With PBEsol, we obtain for Sc4AsN3 (space group Pm-3m) (remark: doubtful: the cell and its end members may not have kept one structure) an enthalpy of mixing ΔH_mix from the Fm-3m end members ScN and ScAs of 488.8 meV/atom.
Calculations on IrSb (space group #194) with PBEsol yield a Debye temperature Θ_D from the average sound velocity of 275.1 K.
With optB88-vdW, we obtain for TaNb2Au6 (space group #166) (8 GPa) a mean atomic volume of 16.9 Å^3/atom.
With mBEEF, we obtain for Fe2P-type BaI2 a calculated E_g^dir of 3.962 eV.
With HSE06, we obtain for Zr3C (space group #71) a mean atomic volume of 19.2 Å^3/atom.
Calculations on Zr3AgZn2 (space group #123) (biaxial ε_∥ = +1.6%, (001) plane) with rev-vdW-DF2 yield a D(E) averaged from about 0.2 eV below to about 0.2 eV above E_F of 0.738 states/eV per atom.
With HSE06+D3, we obtain for Cd4Cl3FAt4 (space group #121) a theoretical density of 6.616 g/cc, a mean NN distance of 2.732 Å, a unit-cell parameter a of 6.152 Å, a c-axis length of 18.77 Å and an average distance from the Cd site to the atoms in its nearest-neighbour shell of 2.403 Å.
With PBEsol+DMFT, we obtain for Zr2NbB6 (space group #191) a maximum dynamically screened moment of a d shell in the paramagnetic state of 0.088 μB, a maximum instantaneous local moment of a d shell of 1.674 μB and a quasiparticle mass renormalization of 1.028.
Calculations on ZrTiAg2In2 (space group #115) with HISS yield a mean atomic volume of 21.5 Å^3/atom.
Calculations on Au2Ga2SSe3 (space group #5) with DD-RSH-CAM yield a calculated VBM–CBM gap of 1.52 eV.
With rVV10, we obtain for PdS6F2 (space group C2/m) a compression modulus of 26 GPa.
Calculations on Rb2ZnCl4 (space group #139) with PET-OMat-S (machine-learned potential) (remark: without LO-TO splitting) yield a highest optical phonon frequency at Γ of 207 cm-1.
Calculations on body-centered cubic Sr with TPSS yield a D(E) averaged from about 0.2 eV below to about 0.2 eV above E_F of 1.576 states/eV per atom and an average electron speed at the Fermi level of 2.681 10⁵ m/s.
Calculations on YBiV2O8 (space group #119) with PBEsol yield a heat of formation of -2.55 eV atom⁻¹.
With r²SCAN, we obtain for alpha-AgGaO2 (space group #166) (biaxial ε_∥ = -3%, (0001) plane) a lattice strain Δd/d_0 of the (0001) planes of 1.076 %.
Calculations on 1T-VTe2 (space group #164) with rVV10 yield a D(E) averaged from about 0.4 eV below to about 0.4 eV above E_F of 0.867 states/eV per atom, a spin polarisation near the Fermi level of 63.69 % and a maximum site-projected spin moment of 1.370 μB.